Task: estimate the MGGAC result for trigonal TaZrS2Te2 (space group P3m1).
Answer: density of states within about 0.4 eV of the Fermi level 0.445 states/eV per atom

Q: What does HSE12s give for substitutional sulfur on the tellurium site in 1T-HfTe2 (space group P-3m1) (site fraction 1/18)?
A: The density of states within about 0.4 eV of the Fermi level is 0.116 states/eV per atom.

Q: What does r2SCAN give for orthorhombic Ni5Co3Nb4 (space group Amm2)?
A: The density of states within about 0.4 eV of the Fermi level is 1.222 states/eV per atom, the spin polarisation near the Fermi level is -2.27 % and the largest spin moment on one atom is 1.417 μB.

Task: estimate the HSE06 result for tetragonal Ga3AlMn4Ge4 (space group I4mm).
Answer: density of states within about 0.4 eV of the Fermi level 0.263 states/eV per atom, spin polarisation near the Fermi level -8.89 % and largest spin moment on one atom 3.979 μB

Task: estimate the r2SCAN result for substitutional phosphorus on the sulfur site (site 3 of 3) in monoclinic Sc8Se3S4 (space group C2/m) (site fraction 1/8).
Answer: density of states within about 0.4 eV of the Fermi level 0.497 states/eV per atom

Task: estimate the OFR2 result for substitutional boron on the carbon site in α-YC2 (site fraction 1/16).
Answer: density of states within about 0.4 eV of the Fermi level 0.258 states/eV per atom

Q: What does r2SCAN+rVV10 give for a neutral Hf-on-Pd antisite in Hf2PdNi3Al2 (space group P3m1) (32-atom cell)?
A: The density of states within about 0.4 eV of the Fermi level is 0.492 states/eV per atom.

Q: What does PBEsol give for substitutional gallium on the titanium site in AlB2-type TiB2 (site fraction 1/8)?
A: The density of states within about 0.4 eV of the Fermi level is 0.146 states/eV per atom.